Formula & Symmetry & Case & Theory & Remark & Result \\
\hline
O6 Si2 Ti1 & P-31m, #162 & - & DFT-LDA & - & formation energy -3.21 eV/atom \\
As1 O1 Y1 Zn1 & R-3m, #166 & - & BLYP & - & conduction-band effective mass 0.79 m0 \\
ordered RbLaS0.5Se1.5 & P3m1, #156 & - & vdW-DF-cx & - & formation energy -1.98 eV/atom \\
Ti2TaCu3 & P2/m & - & MACE-MPA-0 (machine-learned potential) & - & modulus of rigidity (Hill average) 43.18 GPa; Young's modulus E in the Hill approximation 116.7 GPa; Poisson's ratio from the Hill-averaged bulk and shear moduli 0.351; polycrystalline P-wave velocity 4.603 km/s; shear sound speed (polycrystalline) 2.207 km/s; Debye temperature derived from elastic moduli 302.4 K \\
stannite Cu2ZnSiTe4 & I-42m, #121 & pressure: 3 GPa & r²SCAN & - & average volume per atom 25.4 A^3/atom \\
F1 Na2 Sb1 Sr1 & P4/mmm, #123 & - & r²SCAN & - & formation energy -1.78 eV/atom \\
Ga1 N3 Sc2 & C2/c, #15 & - & GW (G0W0 from HSE06) & - & calculated band gap Eg 2.14 eV \\
ordered Cs0.75Rb1.25Te & Pm, #6 & - & HSE & - & cell length a 9.293 Å; b lattice parameter 5.711 Å; lattice constant c 11.34 Å; density ρ 3.688 g/cm³; average nearest-neighbour interatomic distance 3.690 Å; conventional unit cell angle β 90.38 degrees \\
Al1 B1 N2 & Pmc2_1, #26 & - & HSE & - & calculated lowest direct band-gap energy E_dir 6.079 eV \\
BaSrCd2Zn2 & P-3m1 & - & r2SCAN+SOC & - & average volume per atom 29.2 A^3/atom \\
Ag1 Au1 La1 Pd1 & Pmmm, #47 & - & TPSS & - & electronic DOS in a window of about ±0.2 eV centered on the Fermi energy 0.460 states/eV per atom; ⟨vF⟩ 6.000 10⁵ m/s \\
Cu4 La1 Zn2 & I4/mmm, #139 & - & GGA-PBEsol & - & electronic DOS in a window of about ±0.2 eV centered on the Fermi energy 0.416 states/eV per atom; modulus of rigidity (Hill average) 43.62 GPa; Young's modulus E in the Hill approximation 115.1 GPa; C11 180.6 GPa; C12 81.55 GPa; C13 60.00 GPa \\
Ge1 Li2 Se1 Te1 & P2_1/m, #11 & - & GGA-PBEsol & - & shear sound speed (polycrystalline) 1.752 km/s; Debye temperature derived from elastic moduli 206.0 K \\
Mg1 Pd2 Pt1 & P4/mmm, #123 & - & SOGGA11 & doubtful & ⟨vF⟩ 3.463 10⁵ m/s \\
C1 Ta1 Ti1 & P31m, #157 & - & r2SCAN+SOC & - & formation energy -0.68 eV/atom \\
Au2 Cd1 Si1 Te4 & I-42m, #121 & - & PET-OMAD-S (machine-learned potential) & - & frequency of the lowest Γ-point optical mode (negative values denote imaginary frequencies) 11.07 1/cm \\
Al1 Zn3 & I4/mmm, #139 & - & r2SCAN+rVV10 & - & electronic DOS in a window of about ±0.2 eV centered on the Fermi energy 0.275 states/eV per atom; ⟨vF⟩ 14.47 10⁵ m/s \\
Cu3 Ir1 Mg4 & P4/mmm, #123 & - & PET-MAD-S 1.6 (machine-learned potential) & - & frequency of the lowest Γ-point optical mode (negative values denote imaginary frequencies) 19.78 1/cm \\
ordered Mg0.5Hg0.5O & Pmmn, #59 & - & r²SCAN & - & formation energy -1.56 eV/atom \\
Al1 B2 & P6/mmm, #191 & - & GGA-PBEsol & - & c-axis resistivity–mean free path product 6.699 10⁻¹⁶ Ω m² \\
Co2 Hf1 Zn1 Zr1 & Imm2, #44 & - & HSE & - & bulk modulus 157 GPa \\
Fr2 I6 In1 La1 & Fm-3m, #225 & - & SOGGA11 & - & formation energy -1.28 eV/atom \\
Ag1 In1 Sc1 & Pm, #6 & - & r2SCAN+SOC & - & average volume per atom 20.9 A^3/atom \\
Ba1 Cd1 Ni2 & R-3m, #166 & - & r²SCAN & - & calculated band gap Eg 0.00 eV \\
Ca1 P1 Pt1 & I4_1md, #109 & - & r2SCAN+rVV10 & - & calculated band gap Eg 0.00 eV \\
ordered BiSbS1.5Se1.5 & R3m, #160 & - & r²SCAN & doubtful & directionally averaged hole effective mass (harmonic mean) 1.002 m0 \\
Au1 Mg4 Tl1 & I422, #97 & - & HSE & - & frequency of the lowest Γ-point optical mode (negative values denote imaginary frequencies) 50.17 1/cm \\
Ni1 Si3 Ta8 & P422, #89 & - & GGA-PBEsol & - & bulk modulus 229 GPa \\
Cu1 Ge1 Zn1 & F-43m, #216 & - & GGA-PBEsol & - & C44 40.63 GPa; direction-averaged ωp 8.142 eV; orientationally averaged ρλ figure of merit 8.658 10⁻¹⁶ Ω m²; Poisson's ratio from the Hill-averaged bulk and shear moduli 0.362; polycrystalline P-wave velocity 4.380 km/s; shear sound speed (polycrystalline) 2.035 km/s \\
Ga1 In2 N3 & P3m1, #156 & - & DFT-LDA & - & average volume per atom 13.8 A^3/atom \\
beta-ZrSi & Cmcm, #63 & - & HSE & without LO-TO splitting & highest Γ-point phonon frequency 403 1/cm \\
Pd2 Pt1 Te6 & R-3, #148 & - & DFT-LDA & - & formation energy -0.34 eV/atom \\